Computed values

With r2SCAN+rVV10, we obtain for SrHfO3 (010) on a GaAs (100) substrate, fit 2 a work of separation of 1.38 J/m², a shortest distance across of 1.88 Å and an interface dipole of -0.637 eV.
Calculations on perovskite CaSnO3 (010) on a Co3O4 (100) substrate with r2SCAN+rVV10 yield a work of separation of 2.65 J/m², a shortest distance across of 1.78 Å and an interface dipole of -0.964 eV.
Calculations on MgBr2 (0001) on top of hexagonal BN (0001) with r2SCAN+rVV10 with HSE06 band edges yield a valence offset (film less substrate) of -1.14 eV and a conduction offset (film less substrate) of -1.20 eV.
Calculations on Pt (111) on a La4Ti3O12 (0001) substrate with r2SCAN+rVV10 yield a shortest distance across of 2.38 Å and an interface dipole of 2.87 eV.